{"compound": "interstitial H at the coincidence interface of Al-terminated θ-CuAl2(001) with O-terminated α-quartz SiO2(0001)", "system": "energetically preferred interstitial site, solute coverage of one atom per 1.08 nm², surface unit cells matched 3:5, relative rotation 15°, 3.5% and -0.4% strain on SiO2", "method": "r²SCAN", "remark": "not checked against measurements; an idealized interface, with no sites tried inside the SiO2; the partner has distorted", "segregation energy, E_seg, with the solute at an interstitial site in bulk CuAl2 as reference (negative for attraction) [eV]": -0.73}
{"compound": "amorphous In-Zn oxide (In:Zn = 1:1)", "system": "O atom (neighbours Zn at 2.02 Å (which has 3 O), Zn at 2.03 Å (5 O), In at 2.06 Å (5 O), In at 2.15 Å (5 O); 2.67 Å from the defect) at an O vacancy (charge 0; the missing O was bonded to 3 In and 1 Zn; nearest metals Zn at 1.8 Å, In at 2.0 Å, In at 2.5 Å, In at 2.7 Å and Zn at 2.8 Å), 1 eV broadening, energy scale calibrated to ZnO's measured peak", "method": "r2SCAN with half a core hole", "remark": "such values missed their lab check; a learned potential made the glass", "photon energy at which the O K-edge absorption cross section first reaches 0.25 Mb [eV]": 531.44, "centroid energy of the O K-edge absorption spectrum between 528 and 548 eV [eV]": 538.72, "E_peak (O K-edge XAS, peak 1 of 5) [eV]": 533.2, "O K-edge XAS peak position (peak 2 of 5) [eV]": 535.1, "energy of the 3rd of 5 absorption maxima at the oxygen K edge [eV]": 538.4, "position of the 4th of 5 absorption peaks at the O K edge [eV]": 543.1}
{"compound": "gaseous Al(NEtMe)3", "system": "name: tris(ethylmethylamido)aluminium", "method": "B2GP-PLYP-D3(BJ)//ωB97X-D3(BJ)", "vertical IP [eV]": 7.79}
{"compound": "additional Al atom in organosilicate glass (SiCOH) with a 25% fraction of CH2 bridging groups", "system": "charge state q = +1, electron chemical potential at midgap, average over the cells' most stable sites", "method": "HSE06 on r2SCAN geometries", "remark": "not checked against measurements; the glass is a bond-switching model", "formation energy with μ_Al set to the energy of an isolated Al atom [eV]": -2.56}